We ran RPBE//rev-vdW-DF2 on CH2CCH2* dissociation to CH2CCH* + H* at the (0001) surface of ruthenium (remark: not checked against measurements) and found that its reaction energy (each species adsorbed separately) is -0.44 eV.

When RhCl(CO)2* dissociation into RhCl(CO)* and CO* on Rh(111) is calculated with optB88-vdW//rev-vdW-DF2 (remark: this method puts whole depositions too far uphill), the reaction energy (each species adsorbed separately) is -0.37 eV.

We ran r2SCAN+rVV10 on the reaction HfI4 → HfI3* + I* on bare Mo(110) (1.12 nm² cell) (remark: not checked against measurements; the path is probably at a poor site) and found that its reaction energy (from the separated reactants to the adsorbed products, with the surface annealed) is -5.37 eV.

We ran ωB97M-V//r2SCAN+rVV10 on the reaction O-Hf(NEtMe)3* + NH3 → O-Hf(NH2)(NEtMe)2* + HNEtMe (co-reactant's ligand exchange; following O-H* + Hf(NEtMe)4 → O-Hf(NEtMe)3* + HNEtMe; the grafted Hf is bonded to one O and one OH of the surface) on α-cristobalite SiO2(101) with 4.9 single silanols per nm² (1.63 nm² cell) (remark: not checked against measurements; other bonds change too) and found that its reaction energy (from the separated reactants to the separated products) is -1.85 eV and its reaction energy (from the separated reactants to the adsorbed products, before desorption) is -0.73 eV.

When the elementary step Al(N(CH3)2)2* + CoCl2* → Al(N(CH3)2)2Cl* + CoCl* on CoAl(110) with mixed Al/Co termination is calculated with r2SCAN+rVV10//rev-vdW-DF2 (remark: this method puts whole depositions too far uphill; the energy of spin polarization is rev-vdW-DF2's; the program warned about an electronic state; the slab's lower magnetic state isn't used), the reaction energy (each species adsorbed separately) is -0.35 eV.

When Ta(CH3)Cl* dissociation to Ta(CH3)* + Cl* over ε-TaN(10-11) with N termination is calculated with r2SCAN+rVV10//rev-vdW-DF2 (remark: this method puts whole depositions too far uphill), the reaction energy (each species adsorbed separately) is 0.07 eV.

When CH3CH2O* dissociation to CH3CHO* + H* at the (111) surface of copper is calculated with optB88-vdW//rev-vdW-DF2 (remark: not checked against measurements), the reaction energy (each species adsorbed separately) is 0.74 eV.